| Compound | Space group | Method | E$_f$ [eV atom⁻¹] |
|---|---|---|---|
| InCuNiNb | F-43m | DFT-HSE06 | -0.09 |
| Zr4Si4SeS3 | I4mm | PET-OMAD-S (machine-learned potential) | -1.30 |